First-principles data

| formula | case | method | remark | ω_harm [1/cm] |
|---|---|---|---|---|
| amorphous SiO₂ surface model (OH coverage = 4.1 nm⁻²) | band of the O-H stretch of hydrogen-bonded OH bonded to Si (the 2nd highest in wavenumber of 3 such; one mode per cell) at the reacting site after the step O-H* + SiMe3(OEt) → O-SiMe2(OEt)* + CH4, in-plane cell area of 1.5 nm² | rev-vdW-DF2 | such values missed their lab check in r2SCAN+rVV10; one small patch, and a learned potential made the glass; the product may have lower forms | 3221 |